Computed values

Task: estimate the r²SCAN result for a complex of scandium replacing hafnium and yttrium replacing hafnium in monoclinic HfO2 [P2_1/c] (in its lowest form at each charge) (remark: not checked against measurements).
Answer: relaxation volume (charge 0) 8.8 Å³, slope of the formation energy with tensile biaxial strain in the (001) plane (charge 0) -141 meV/% and slope of the formation energy with tensile strain under uniaxial stress along [100] (charge 0) -81 meV/%

Task: estimate the r²SCAN result for a Ge vacancy near the interface of Al2O3 on Ge(001) (4.7 Å into the Ge from interface 1, the upper (001) face of Ge against Al2O3, at a site bonded to 4 Ge) (remark: one site in one model; includes a wider rearrangement of the stack; not converged with the cell's size; the same calculation in HSE06 missed its lab check).
Answer: effective correlation energy U (charge -3) 0.28 eV

Task: estimate the ωB97M-V/SMD//B3LYP-D4 result for the first intermediate of Si-O bond rupture by H2O in Si(OH)2F-OSi(OH)3 (cluster representation of SiO2) in aqueous solution (1 further explicit water, in pure water, associative path; at this point: adduct).
Answer: Si-O Wiberg bond order (bond to the leaving group) 0.68, intrinsic atomic orbital charge on the central Si 1.95 e and intrinsic atomic orbital charge on the leaving O -1.03 e

Task: estimate the r²SCAN result for a complex of hafnium replacing lanthanum and strontium replacing lanthanum in A-La2O3 (in its lowest form at each charge) (remark: depends on the cell's size; not checked against measurements).
Answer: pressure coefficient of the transition level's height above the valence band (-1/-2) 18 meV/GPa and pressure coefficient of the transition level's depth below the conduction band (-1/-2) -16 meV/GPa

Task: estimate the LAK on r2SCAN geometries result for CdTe:Br (F-43m, N_Br = 2.3×10²⁰ cm⁻³, 1.56% of Te sites) (periodic array of neutral dopants, at the undoped r2SCAN+rVV10 lattice, no spin-orbit coupling) (remark: the same calculation in HSE06 missed its lab check).
Answer: Fermi level above the valence band edge 2.079 eV, rise of the absorption edge 0.741 eV, optical effective mass of the electrons 0.287 m_e and unscreened plasma energy 1.04 eV

Q: What does r2SCAN-D4/SMD//B3LYP-D4 with 12 explicit outer waters give for the aqueous equilibrium [TaO(H3SiO4)(OH)3(H2O)]⁻ + H4SiO4 ⇌ [Ta(H3SiO4)2(OH)4]⁻ + H2O (ligand, in any protonation state: silicate) (remark: not checked against measurements, and ωB97M-V/SMD's mean absolute error on binding constants is 2.5 log units)?
A: The log10 of the equilibrium constant at 25 °C is 4.2.

Task: estimate the LDA on r2SCAN+rVV10 geometries result for Sr impurity replacing Zr at the 180° DW on (010) in the polar o-phase (Pca2_1) of ZrO2 (with the tetragonal pattern kept and the polar layers in register, charge -2, defect at (0, 0, 0) of the non-polar parent's cell, one defect per 54 Å² of wall, wall moving with oxygen staying in its cation tetrahedron) (remark: not checked against measurements; the periodic cell distorts the wall's potential step; the wall slides freely from some places; uncorrected for its images' field, which can attract the wall; may be far too low, as this method favours a form midway through the step).
Answer: barrier for the wall to step through the defect (easier direction) 0.069 eV and barrier for the wall to step through the defect (harder direction) 0.158 eV

Q: What does RPBE give for the (3 1 0) anti-phase boundary with a 1/2[1 -1 1] shift in CsCl-structured OsAl (remark: not checked against measurements)?
A: The antiphase boundary energy is 0.309 J/m².